DFT results

crystal & symmetry & system & theory & remark & result \\
\hline
Ag2 Al2 Se3 Te1 & C2 & - & r²SCAN+rVV10 & - & max. phonon frequency 382 cm⁻¹; highest longitudinal-optic mode frequency at the Brillouin zone centre 382 cm⁻¹; average phonon frequency 165 cm⁻¹; Debye temperature θD from the average phonon frequency 316 K; widest gap in the phonon density of states 110 cm⁻¹; zero-point energy (ZPE) 30.6 meV atom⁻¹ \\
Al2 Te5 & I4/m & at 300 K & r²SCAN+rVV10 & - & 100 × F_cubic/F_harmonic at classical thermal displacements 18; four-phonon percentage of the total scattering rate of heat-carrying phonons 8; tunnelling contribution as a percentage of thermal conductivity 2 \\
Al1 Mg1 Rh1 Zr1 & F-43m & - & r2SCAN & - & √⟨u²⟩ per Cartesian component for Mg at 0 K 0.055 Å; √⟨u²⟩ per Cartesian component for Zr at 0 K 0.035 Å; √⟨u²⟩ per Cartesian component for Rh at 0 K 0.037 Å; √⟨u²⟩ per Cartesian component for Al at 0 K 0.051 Å \\
Co2Si(P2O7)2 & C2/c & - & r²SCAN+U and HSE06 & - & frequency of the highest polar LO mode 1314 cm⁻¹ \\
As2Te5 & C2/m & - & HSE06 + SOC & - & intrinsic thermopower at room temperature 25 uV/K; intrinsic thermopower at 600 K 11 uV/K; intrinsic thermopower at 900 K -15 uV/K \\
F4 Pd1 & Fdd2 & at 300 K & r2SCAN & - & frequency below which phonons contribute 50% of κL 50 cm⁻¹; frequency below which phonons contribute 90% of κL 141 cm⁻¹ \\
Bi1 In1 O3 & Pnma & electrons & HSE06 + SOC & - & thermopower at 900 K for a doping level of 1e+18 cm⁻³ -729 uV/K; thermopower at 900 K for a doping level of 1e+19 cm⁻³ -531 uV/K; thermopower at 900 K for a doping level of 1e+20 cm⁻³ -335 uV/K; thermopower at 900 K for a doping level of 1e+21 cm⁻³ -150 uV/K \\
Ba1 Bi2 Mo4 O16 & C2/c & - & r2SCAN & - & u_rms(Ba) along a at 298 K 0.129 Å; r.m.s. amplitude of vibration of barium parallel to the b axis at 298 K 0.100 Å; √⟨u_c²⟩ of Ba at 298 K 0.120 Å; u_rms(Bi) along a at 298 K 0.098 Å; r.m.s. amplitude of vibration of bismuth parallel to the b axis at 298 K 0.104 Å; √⟨u_c²⟩ of Bi at 298 K 0.104 Å \\
Cu1 S4 Sc1 Sn1 & Imma & at 600 K & r2SCAN & - & frequency below which phonons contribute 50% of κL in 100 nm grains 48 cm⁻¹; frequency below which phonons contribute 90% of κL in 100 nm grains 151 cm⁻¹ \\
Ba5 Bi2 O2 & P4/mmm & - & r²SCAN + SOC & The undoped crystal's own electrons and holes change the coefficient by 10 μV/K or more up to 10¹⁸ per cm³ at 300 K, up to 10¹⁹ at 600 K and up to 10¹⁹ at 900 K, and the second set's often at heavier doping and lower temperature too. Those values hang on the gap, and on giving electrons and holes the same relaxation time. r2SCAN usually makes a gap too narrow. HSE06 gives these bands a gap of 0.16 eV & thermopower S (undoped, a direction, 300 K) 142 uV/K; thermopower S (undoped, a direction, 600 K) 124 uV/K; thermopower S (undoped, a direction, 900 K) 108 uV/K; intrinsic Seebeck coefficient along the c axis at room temperature -206 uV/K; intrinsic Seebeck coefficient along the c axis at 600 K -151 uV/K; intrinsic Seebeck coefficient along the c axis at 900 K -111 uV/K \\
As1 Mg2 P3 Sn2 & C2 & - & r²SCAN+rVV10 & - & phonon free energy at 50 K 40 meV atom⁻¹; phonon free energy at 100 K 37 meV atom⁻¹; phonon free energy at 200 K 21 meV atom⁻¹; phonon free energy at 298 K -5 meV atom⁻¹; phonon free energy at 600 K -126 meV atom⁻¹; phonon free energy at 1000 K -344 meV atom⁻¹ \\
Ca1 P2 Ru2 & I4/mmm & electrons & HSE06 + SOC & - & peak thermoelectric power factor per relaxation time at room temperature 0.039 ×10¹⁰ W/(m K² s); peak thermoelectric power factor per relaxation time at 600 K 0.14 ×10¹⁰ W/(m K² s); peak thermoelectric power factor per relaxation time at 900 K 0.26 ×10¹⁰ W/(m K² s) \\
CoMnO4 & Pmc21 & - & r²SCAN+U+rVV10 and HSE06 & - & electronic dielectric constant 7.40; vibrational part of the static dielectric constant 5.68; refraction index 2.72; birefringence Δn 1.315; normal-incidence reflectivity from ε∞ 0.214; electronic contribution to the polarizability 9.92 Å³ per formula unit \\
Er4 Ge4 In1 Ni2 & C2/m & - & r2SCAN & - & plasma energy ħω_p 2.6 eV; square root of the mean-square Fermi velocity 0.42 ×10⁶ m/s; total density of states at EF (spin up + spin down) 0.28 per eV per atom; total e–ph coupling constant 0.27; transport electron-phonon coupling constant 0.27; phonon energy at which the cumulative transport electron-phonon coupling reaches half its total 13 meV \\
Pb3O4 & P42/mbc & - & r²SCAN + SOC & - & intrinsic thermopower at 900 K -572 uV/K \\
AgTaO3 & R3c & - & r2SCAN & signs depend on the cell's orientation & piezoelectric stress coefficient e15 5.28 C m⁻²; piezoelectric stress coefficient e22 4.85 C m⁻²; piezoelectric stress coefficient e31 6.61 C m⁻²; piezoelectric stress coefficient e33 7.78 C m⁻² \\